Simulation summary

Formula	System	Method	Remark	Transition level above valence band of monoclinic HfO2 (+2/0) [eV]
O vacancy near the interface of monoclinic HfO$_2$(001) on amorphous SiO$_2$	0.2 Å into the monoclinic HfO2 from interface 1	HSE	one site in one model; the defect moves or rebonds away from this site; this method missed its lab check	4.54